crystal & space group & case & theory & n-type Seebeck coefficient S at 10¹⁸ cm⁻³ and 300 K (CRTA) [μV/K] & constant-τ Seebeck coefficient α (p-type, carrier concentration 10¹⁸/cm³, 300 K) [μV/K] \\
\hline
rubidium copper antimonide Rb2CuSb & Cmcm & temperature: 300, doping: 18 & a constant relaxation time in r²SCAN with spin-orbit coupling & -409 & 683 \\